First-principles data

Crystal, Symmetry, System, Method, Remark, Result
NiMo2, I4/mmm, on the lattice of TiMo2, r2SCAN meta-GGA, doubtful, mean magnitude of the group velocity on the Fermi surface 2.046 10⁵ m/s
kotulskite (palladium monotelluride), #194, -, r2SCAN meta-GGA, without LO-TO splitting, highest-frequency Γ mode without LO–TO splitting 166 cm-1
ZnPtAs2, R3m, -, PET-MAD-S 1.6 (machine-learned potential), without LO-TO splitting, highest-frequency Γ mode without LO–TO splitting 253 cm-1
CeFeCoGe2, I-4m2, -, PET-OMat-S (machine-learned potential), -, bulk modulus B 113 GPa